Computed values

LiRuIn₂ (space group Fm-3m) (r2SCAN structure) was studied in HSE06, where its G/A (ballistic) across (001) equals 0.783 ×10¹⁵ S/m², its G/A (ballistic) across (110) equals 0.768 ×10¹⁵ S/m² and its G/A (ballistic) across (111) equals 0.755 ×10¹⁵ S/m². Within r2SCAN, LaNiSi2 (space group Cmcm) (r2SCAN structure, axes c < a < b) is found to have a G/A (ballistic) across (001) of 0.595 ×10¹⁵ S/m², a G/A (ballistic) across (100) of 0.502 ×10¹⁵ S/m², a G/A (ballistic) across (010) of 0.364 ×10¹⁵ S/m², a G/A (ballistic) across (110) of 0.499 ×10¹⁵ S/m², a G/A (ballistic) across (101) of 0.537 ×10¹⁵ S/m² and a G/A (ballistic) across (011) of 0.585 ×10¹⁵ S/m².